DFT (r2SCAN) gives a random alloy of Zr0.5Mg0.5 [P6_3/mmc, no. 194] a mean nearest neighbour distances (Zr–Zr) of 3.15 Å, a mean nearest neighbour distances (Zr–Mg) of 3.20 Å and a mean nearest neighbour distances (Mg–Mg) of 3.16 Å.
DFT (r2SCAN) gives a random alloy of CuAl0.375Ga0.625Se2 [I-42d] a mean nearest neighbour distances (Al–Se) of 2.41 Å and a mean nearest neighbour distances (Ga–Se) of 2.43 Å.
DFT (r2SCAN) predicts that a random alloy of Mn0.75Ti0.25B [Pnma] has a mean nearest neighbour distances (Mn–B) of 2.22 Å and a mean nearest neighbour distances (Ti–B) of 2.27 Å.
DFT (r2SCAN) predicts that a random alloy of In2Si1.5Ge0.5O7 [C2/m, no. 12] has a mean nearest neighbour distances (Si–O) of 1.63 Å and a mean nearest neighbour distances (Ge–O) of 1.74 Å.
DFT (r2SCAN) predicts that a random alloy of Mn3Ni0.25Cu0.75N [Pm-3m, no. 221] has a mean nearest neighbour distances (Mn–Ni) of 2.74 Å and a mean nearest neighbour distances (Mn–Cu) of 2.78 Å.
DFT (r2SCAN) predicts that a random alloy of LaCu1.5Rh0.5Si2 [I4/mmm, no. 139] has a mean nearest neighbour distances (Cu–Si) of 2.43 Å and a mean nearest neighbour distances (Rh–Si) of 2.42 Å.
r2SCAN+U predicts that a random alloy of CoPt0.25Sn0.75F6 [R-3, no. 148] has a mean nearest neighbour distances (Pt–F) of 1.95 Å and a mean nearest neighbour distances (Sn–F) of 1.97 Å.
DFT (r2SCAN) gives a random alloy of Cu0.75Ag0.25AlSe2 [I-42d] a mean nearest neighbour distances (Cu–Se) of 2.43 Å and a mean nearest neighbour distances (Ag–Se) of 2.62 Å.
r2SCAN+U gives a random alloy of Mn0.5Fe0.5SiO3 [P2_1/c, no. 14] a mean nearest neighbour distances (Mn–O) of 2.16 Å and a mean nearest neighbour distances (Fe–O) of 2.12 Å.
r2SCAN+rVV10 predicts that a random alloy of GaTe0.636S0.364 [P6_3/mmc, no. 194] has a mean nearest neighbour distances (Ga–Te) of 2.65 Å and a mean nearest neighbour distances (Ga–S) of 2.37 Å.
DFT (r2SCAN) predicts that a random alloy of BaZr0.7Si0.3(PO4)2 [C2/m, no. 12] has a mean nearest neighbour distances (Zr–O) of 2.07 Å and a mean nearest neighbour distances (Si–O) of 1.79 Å.
r2SCAN+rVV10 gives a random alloy of Hf0.952Cr0.048Se2 [P-3m1, no. 164] a mean nearest neighbour distances (Hf–Se) of 2.67 Å and a mean nearest neighbour distances (Cr–Se) of 2.59 Å.
DFT (r2SCAN) gives a random alloy of Lu0.5Sc0.5VO4 [I41/amd] a mean nearest neighbour distances (Lu–O) of 2.31 Å and a mean nearest neighbour distances (Sc–O) of 2.26 Å.
r2SCAN+U gives a random alloy of CaV0.25Sn0.75O3 [Pnma, no. 62] a mean nearest neighbour distances (V–O) of 1.97 Å and a mean nearest neighbour distances (Sn–O) of 2.06 Å.
DFT (r2SCAN) predicts that a random alloy of AgAlS0.75Se1.25 [I-42d, no. 122] has a mean nearest neighbour distances (Ag–S) of 2.57 Å, a mean nearest neighbour distances (Ag–Se) of 2.67 Å, a mean nearest neighbour distances (Al–S) of 2.27 Å and a mean nearest neighbour distances (Al–Se) of 2.39 Å.
r2SCAN+U gives a random alloy of SrMo0.25Ge0.75O3 [Pm-3m, no. 221] a mean nearest neighbour distances (Mo–O) of 2.01 Å and a mean nearest neighbour distances (Ge–O) of 1.91 Å.